DFT results

## monoclinic ordered Zr0.5Ti0.5Te3 (Pm)
LDA (VWN) results
remark: doubtful: it includes the strain energy of another functional's geometry
E_mix (ref. ZrTe3 and TiTe3, both P21/m): 8.520 meV atom⁻¹